Calculated properties

| compound | system | theory | remark | result |
|---|---|---|---|---|
| N_O defect in a-In-Ga-O (In/Ga = 2/1) | at an O site originally bonded to Ga at 1.87 Å, Ga at 1.89 Å, In at 2.41 Å, In at 2.47 Å | HISS | a learned potential made the glass; not checked against measurements, and a related check on crystals missed; one site in one model | ΔE_rxn of O vacancy filling (½N2 reference, charge 0 → -1, EF = EC, negative when favored) -1.97 eV; ΔE_rxn of O vacancy filling (½N2 reference, charge +2 → -1, EF = EC, negative when favored) -2.11 eV |
| F_O in a-Ga2O3 | at an O site originally bonded to Ga at 1.90 Å, Ga at 1.90 Å, Ga at 1.98 Å | HSE06 (relaxed in HSE06) | a learned potential made the glass; not checked against measurements; one site in one model | ΔE_rxn of O vacancy filling (½F2 reference, charge 0 → +1, EF = EC, negative when favored) -3.78 eV; ΔE_rxn of O vacancy filling (½F2 reference, charge +2 → +1, EF = EC, negative when favored) -5.06 eV |
| Cl_O defect in a-In-Zn-O (In/Zn = 1/3) | at an O site originally bonded to Zn at 1.95 Å, Zn at 1.98 Å, Zn at 2.01 Å, In at 2.22 Å | HSE06 | a learned potential made the glass; not checked against measurements; one site in one model | ΔE_rxn of O vacancy filling (½Cl2 reference, charge 0 → +1, EF = EC, negative when favored) -2.10 eV; ΔE_rxn of O vacancy filling (½Cl2 reference, charge +2 → +1, EF = EC, negative when favored) -3.04 eV |
| F_O in a-InGaZnO4 | at an O site originally bonded to Ga at 1.92 Å, Zn at 1.94 Å, Zn at 1.99 Å, Zn at 2.06 Å | HISS | a learned potential made the glass; not checked against measurements; one site in one model | ΔE_rxn of O vacancy filling (½F2 reference, charge 0 → +1, EF = EC, negative when favored) -4.41 eV; ΔE_rxn of O vacancy filling (½F2 reference, charge +2 → +1, EF = EC, negative when favored) -5.56 eV |
| F_O defect in a-In-Ga-Zn-O with a cation ratio of In:Ga:Zn = 3:1:2 | at an O site originally bonded to Ga at 1.80 Å, In at 2.07 Å, In at 2.24 Å | DD-PBE0 | a learned potential made the glass; not checked against measurements; one site in one model | ΔE_rxn of O vacancy filling (½F2 reference, charge 0 → +1, EF = EC, negative when favored) -4.10 eV; ΔE_rxn of O vacancy filling (½F2 reference, charge +2 → +1, EF = EC, negative when favored) -4.42 eV |
| F_O defect in a-In-Ga-O (In/Ga = 1/2) | at an O site originally bonded to Ga at 1.83 Å, In at 2.06 Å, In at 2.15 Å | DD-PBE0 | a learned potential made the glass; not checked against measurements; one site in one model | ΔE_rxn of O vacancy filling (½F2 reference, charge 0 → +1, EF = EC, negative when favored) -3.00 eV; ΔE_rxn of O vacancy filling (½F2 reference, charge +2 → +1, EF = EC, negative when favored) -4.21 eV |
| N_O defect in a-In-Ga-Zn-O with a cation ratio of In:Ga:Zn = 1:3:2 | at an O site originally bonded to Ga at 1.87 Å, In at 2.07 Å, In at 2.07 Å | HSE06 (relaxed in HSE06) | a learned potential made the glass; not checked against measurements, and a related check on crystals missed; one site in one model | ΔE_rxn of O vacancy filling (½N2 reference, charge 0 → -1, EF = EC, negative when favored) 0.85 eV; ΔE_rxn of O vacancy filling (½N2 reference, charge +2 → -1, EF = EC, negative when favored) -0.77 eV |
| F_O defect in a-In-Zn-O (In/Zn = 1/1) | at an O site originally bonded to Zn at 1.96 Å, In at 2.02 Å, In at 2.14 Å | HSE06 (relaxed in HSE06) | a learned potential made the glass; not checked against measurements; one site in one model | ΔE_rxn of O vacancy filling (½F2 reference, charge 0 → +1, EF = EC, negative when favored) -4.51 eV; ΔE_rxn of O vacancy filling (½F2 reference, charge +2 → +1, EF = EC, negative when favored) -4.33 eV |
| Cl_O defect in a-In-Ga-Zn-O with a cation ratio of In:Ga:Zn = 2:3:1 | at an O site originally bonded to Ga at 1.86 Å, Zn at 2.05 Å, In at 2.10 Å, In at 2.30 Å | HSE06 | a learned potential made the glass; not checked against measurements; one site in one model | ΔE_rxn of O vacancy filling (½Cl2 reference, charge 0 → +1, EF = EC, negative when favored) -0.77 eV; ΔE_rxn of O vacancy filling (½Cl2 reference, charge +2 → +1, EF = EC, negative when favored) -0.10 eV |
| N_O defect in a-In-Ga-Zn-O with a cation ratio of In:Ga:Zn = 2:1:3 | at an O site originally bonded to Ga at 1.86 Å, Zn at 1.99 Å, Zn at 2.07 Å, In at 2.24 Å | HSE06 | a learned potential made the glass; not checked against measurements, and a related check on crystals missed; one site in one model | ΔE_rxn of O vacancy filling (½N2 reference, charge 0 → -1, EF = EC, negative when favored) 0.13 eV |
| N on O's site in amorphous In-Ga oxide (In:Ga = 3:1) | mean over 3 sites with 1 In + 2 Ga around the replaced O | HSE06 | a learned potential made the glass; not checked against measurements, and a related check on crystals missed | ΔE_rxn of O vacancy filling (½N2 reference, charge +2 → -1, EF = EC, negative when favored) 1.14 eV |
| F_O defect in a-In-Ga-O (In/Ga = 1/5) | at an O site originally bonded to Ga at 1.83 Å, Ga at 1.85 Å, In at 2.13 Å | DD-PBE0 | a learned potential made the glass; not checked against measurements; one site in one model | ΔE_rxn of O vacancy filling (½F2 reference, charge 0 → +1, EF = EC, negative when favored) -3.39 eV; ΔE_rxn of O vacancy filling (½F2 reference, charge +2 → +1, EF = EC, negative when favored) -6.50 eV |